compound  space group  case  functional  specific surface energy [J m⁻²]
hexagonal CaPt3Al2(30-31) slab  No. 191  -  r²SCAN  1.56
tetragonal AgCuZnGeTe4(114) slab  No. 82  -  r2SCAN+rVV10  0.53
tetragonal ScNi4As2(111) slab  No. 136  no spin  r²SCAN  1.64
monoclinic TlSeS(111) slab  No. 15  -  r2SCAN+rVV10  0.23